With rigid-ion Morse (force field), we obtain for Li2BaTiO4 (I-42m) (+1.5% uniaxial strain along [001]) an elastic strain energy of 0.810 meV per atom and an axial stress under uniaxial loading (tensile positive) of 1.272 GPa.
With DFT-PBEsol, we obtain for GaSb (+4.5% shear strain between [110] and [001]) an elastic strain energy of 6.786 meV per atom and a stress in shear of 1.738 GPa.
With PBEsol+D3(BJ), we obtain for CsSnF2Br (No. 8) (-0.75% uniaxial strain along [010]) an elastic strain energy of 0.088 meV per atom and an axial stress under uniaxial loading (tensile positive) of -0.221 GPa.
Calculations on Ba2LaTaO6 (No. 148) (-3% biaxial strain in the (0001) plane, other dimensions held) with vdW-DF2 yield an elastic strain energy of 30.69 meV per atom and an average in-plane stress (σxx + σyy)/2 (tensile > 0) of -9.933 GPa.
Calculations on HgCN2 (No. 14) (+2.4% uniaxial strain along [001]) with rVV10 yield an elastic strain energy of 0.627 meV per atom and an axial stress under uniaxial loading (tensile positive) of 0.531 GPa.
With Stillinger-Weber (force field), we obtain for zinc-blende ZnSe (F-43m) (+3% uniaxial strain along [111], other dimensions held) an elastic strain energy of 6.927 meV per atom and an axial stress under uniaxial loading (tensile positive) of 3.344 GPa.
With PET-OMAD-S (machine-learned potential), we obtain for NaScAg2Cl6 (No. 146) (-0.75% biaxial strain in the (0001) plane) an elastic strain energy of 0.313 meV per atom and an average in-plane stress (σxx + σyy)/2 (tensile > 0) of -0.297 GPa.
With AM05, we obtain for wurtzite SiC (-1.5% uniaxial strain along [0001]) an elastic strain energy of 4.082 meV per atom and an axial stress under uniaxial loading (tensile positive) of -8.174 GPa.
Calculations on AlNbO4 (I-4m2) (+2% biaxial strain in the (001) plane, other dimensions held) with SCAN yield an elastic strain energy of 12.71 meV per atom and an average in-plane stress (σxx + σyy)/2 (tensile > 0) of 8.990 GPa.
Calculations on C (No. 227) (+2.4% biaxial strain in the (110) plane) with DFT (r2SCAN) yield an elastic strain energy of 23.96 meV per atom and an average in-plane stress (σxx + σyy)/2 (tensile > 0) of 27.49 GPa.
With PET-OMat-S (machine-learned potential), we obtain for hexagonal Ni3In (+1.5% biaxial strain in the (11-20) plane) an elastic strain energy of 4.359 meV per atom and an average in-plane stress (σxx + σyy)/2 (tensile > 0) of 3.527 GPa.
With PET-MAD-S 1.6 (machine-learned potential), we obtain for LaCuO2 (No. 194) (+1% biaxial strain in the (0001) plane, other dimensions held) an elastic strain energy of 2.440 meV per atom and an average in-plane stress (σxx + σyy)/2 (tensile > 0) of 2.137 GPa.
With DFT-PBEsol, we obtain for cubic perovskite KTaO3 (-1.5% biaxial strain in the (110) plane) an elastic strain energy of 7.861 meV per atom and an average in-plane stress (σxx + σyy)/2 (tensile > 0) of -6.494 GPa.
Calculations on ordered Ga0.75Al0.25N (No. 121) (-1.2% biaxial strain in the (001) plane) with GFN1-xTB (tight binding) yield an elastic strain energy of 1.718 meV per atom and an average in-plane stress (σxx + σyy)/2 (tensile > 0) of -1.827 GPa.
Calculations on Ge3Si6C (No. 8) (+3% uniaxial strain along [001], other dimensions held) with GFN1-xTB (tight binding) yield an elastic strain energy of 9.341 meV per atom and an axial stress under uniaxial loading (tensile positive) of 4.744 GPa.
With DFT-PBEsol, we obtain for Ga6AlAsSb6 (No. 44) (-1% uniaxial strain along [100]) an elastic strain energy of 0.754 meV per atom and an axial stress under uniaxial loading (tensile positive) of -0.877 GPa.